Calculated properties

Calculations on SnTl2P2S6 (P-3m1) with HSE06 with spin-orbit coupling where it matters, averaged at 300 K yield a direction-averaged hole mass from HSE06 of 0.66 m0.
With HSE06 with spin-orbit coupling where it matters, averaged at 300 K, over all directions, we obtain for Sn2KRbO3 (R-3m) a direction-averaged hole mass from HSE06 of 0.249 m0.
With HSE06 with spin-orbit coupling where it matters, averaged at 300 K, over all directions, we obtain for AgAsO2 (C2) a direction-averaged hole mass from HSE06 of 1.73 m0.
Calculations on irarsite (IrAsS) (P213) with HSE06 with spin-orbit coupling where it matters, averaged at 300 K, over all directions yield a direction-averaged hole mass from HSE06 of 0.485 m0.
Calculations on α-AgSbS2 (C2/c) with HSE06 with spin-orbit coupling where it matters, averaged at 300 K, over all directions yield a direction-averaged hole mass from HSE06 of 1.17 m0.
Calculations on Nb2PS10 (P21212) with HSE06 with spin-orbit coupling where it matters, averaged at 300 K yield a direction-averaged hole mass from HSE06 of 2.77 m0.
With HSE06 with spin-orbit coupling where it matters, averaged at 300 K, over all directions, we obtain for chalcopyrite GaAgTe2 a direction-averaged hole mass from HSE06 of 0.37 m0.
With HSE06 with spin-orbit coupling where it matters, averaged at 300 K, over all directions, we obtain for GaNaTe2 (I4/mcm) a direction-averaged hole mass from HSE06 of 0.54 m0.
With HSE06 with spin-orbit coupling where it matters, averaged at 300 K, over all directions, we obtain for ordered Ga0.5Al0.5N (P3m1) a direction-averaged hole mass from HSE06 of 1.62 m0.
With HSE06 with spin-orbit coupling where it matters, averaged at 300 K, we obtain for InPrRa2Te5 (Cmc21) (carriers: both) (remark: without spin-orbit coupling) a direction-averaged hole mass from HSE06 of 0.66 m0.
Calculations on AgZn2GaSe4 (I-42m) with HSE06 with spin-orbit coupling where it matters, averaged at 300 K, over all directions yield a direction-averaged hole mass from HSE06 of 0.76 m0.
Calculations on orthorhombic ZnSnN2 (Pna21) (carriers: holes) with HSE06 with spin-orbit coupling where it matters, averaged at 300 K, over all directions yield a direction-averaged hole mass from HSE06 of 1.37 m0.
Calculations on Nb2SbS10 (P21212) with HSE06 with spin-orbit coupling where it matters, averaged at 300 K yield a direction-averaged hole mass from HSE06 of 4.00 m0.
Calculations on Au2CaO4 (I41/a) with HSE06 with spin-orbit coupling where it matters, averaged at 300 K, over all directions yield a direction-averaged hole mass from HSE06 of 1.89 m0.
Calculations on thortveitite-type Sc2Si2O7 with HSE06 with spin-orbit coupling where it matters, averaged at 300 K, over all directions yield a direction-averaged hole mass from HSE06 of 3.48 m0.
With HSE06 with spin-orbit coupling where it matters, averaged at 300 K, over all directions, we obtain for Ga4CdAs4S (R3m) (carriers: holes) a direction-averaged hole mass from HSE06 of 0.33 m0.
Calculations on Cd3PI2Cl (Pm) (carriers: both) with HSE06 with spin-orbit coupling where it matters, averaged at 300 K yield a direction-averaged hole mass from HSE06 of 0.69 m0.
With HSE06 with spin-orbit coupling where it matters, averaged at 300 K, over all directions, we obtain for cubic HfPbO3 (carriers: holes) a direction-averaged hole mass from HSE06 of 0.50 m0.
With HSE06 with spin-orbit coupling where it matters, averaged at 300 K, over all directions, we obtain for Al2GeSe (I-42d) (carriers: holes) a direction-averaged hole mass from HSE06 of 0.63 m0.
With HSE06 with spin-orbit coupling where it matters, averaged at 300 K, over all directions, we obtain for SbAsSe3 (Pnma) (carriers: holes) a direction-averaged hole mass from HSE06 of 0.90 m0.
With HSE06 with spin-orbit coupling where it matters, averaged at 300 K, over all directions, we obtain for InS (Pnnm) a direction-averaged hole mass from HSE06 of 0.58 m0.
Calculations on SnBeAg2Se4 (I-42m) with HSE06 with spin-orbit coupling where it matters, averaged at 300 K yield a direction-averaged hole mass from HSE06 of 0.52 m0.
With HSE06 with spin-orbit coupling where it matters, averaged at 300 K, over all directions, we obtain for RhSbS (P213) a direction-averaged hole mass from HSE06 of 0.403 m0.
With HSE06 with spin-orbit coupling where it matters, averaged at 300 K, over all directions, we obtain for Ga2Se5 (C2/m) a direction-averaged hole mass from HSE06 of 0.49 m0.
With HSE06 with spin-orbit coupling where it matters, averaged at 300 K, over all directions, we obtain for tolovkite (IrSbS) (P213) a direction-averaged hole mass from HSE06 of 0.458 m0.
Calculations on AlAgTe2 (I-42d) (carriers: holes) with HSE06 with spin-orbit coupling where it matters, averaged at 300 K, over all directions yield a direction-averaged hole mass from HSE06 of 0.51 m0.
Calculations on La2SrO4 (Cmce) with HSE06 with spin-orbit coupling where it matters, averaged at 300 K, over all directions yield a direction-averaged hole mass from HSE06 of 1.83 m0.
With HSE06 with spin-orbit coupling where it matters, averaged at 300 K, over all directions, we obtain for SnIn2Se (I-42d) a direction-averaged hole mass from HSE06 of 0.60 m0.
Calculations on AlZnAsSe (R3m) with HSE06 with spin-orbit coupling where it matters, averaged at 300 K, over all directions yield a direction-averaged hole mass from HSE06 of 0.50 m0.
With HSE06 with spin-orbit coupling where it matters, averaged at 300 K, over all directions, we obtain for SnPtS (P213) a direction-averaged hole mass from HSE06 of 0.358 m0.
Calculations on Sn2MgO5 (Cmcm) with HSE06 with spin-orbit coupling where it matters, averaged at 300 K, over all directions yield a direction-averaged hole mass from HSE06 of 1.63 m0.
With HSE06 with spin-orbit coupling where it matters, averaged at 300 K, over all directions, we obtain for BiSrLi (Pnma) (carriers: both) a direction-averaged hole mass from HSE06 of 0.197 m0.